With r2SCAN+rVV10, we obtain for Na6MgSe3S (P6_3mc) (gap: HSE06, wavelength: 589, thickness: 500) a calculated Kane energy of the transition across the least direct gap of 2.59 eV. Calculations on Sr2FeOsO6 (P4/mmm) with r2SCAN+U yield a formation energy of -2.3 eV/atom.